When substitutional B on the Ga site (B_Ga) in α-GaN (charge +1, spin 1/2, about C3v symmetry, nucleus: Ga with 4 N at 1.93 to 1.94 Å, 1.93 Å from the atom with the most spin, mean of 3 alike) is calculated with HSE06 (remark: the isotropic part lacks core polarization), the smallest-magnitude principal value of the ⁶⁹Ga hyperfine tensor is -96.7 MHz, the ⁶⁹Ga A-tensor eigenvalue of intermediate magnitude is -97.6 MHz and the principal value of A(⁶⁹Ga) with the greatest magnitude is -98.9 MHz.